DFT results

Fe$_{4}$Pt$_{3}$Ni$_{7}$ [P4/mmm], Mn replacing Ni (Mn$_{Ni}$) (site 1 of 4), 14.3% Mn by DFT (PBEsol) → N(E) within ~0.4 eV of E$_{F}$ 1.125 states/eV per atom, spin polarization P close to the Fermi level -23.39 %, net magnetic moment of the simulation cell (spin only) 16.51 Bohr magnetons, largest local spin magnetic moment μ$_{spin}$ 2.721 Bohr magnetons
In$_{3}$Te$_{4}$ [P$\bar{4}$3m], Sn replacing In (Sn$_{In}$), 1 in 12 by DFT-LDA → N(E) within ~0.4 eV of E$_{F}$ 0.417 states/eV per atom
1T-vanadium diselenide [P$\bar{3}$m1] by r2SCAN meta-GGA → N(E) within ~0.4 eV of E$_{F}$ 0.580 states/eV per atom, spin polarization P close to the Fermi level 78.16 %, largest local spin magnetic moment μ$_{spin}$ 1.301 Bohr magnetons
PuZn$_{2}$ [Fd$\bar{3}$m] by DFT-LDA → N(E) within ~0.4 eV of E$_{F}$ 1.826 states/eV per atom, spin polarization P close to the Fermi level 69.76 %, largest local spin magnetic moment μ$_{spin}$ 5.090 Bohr magnetons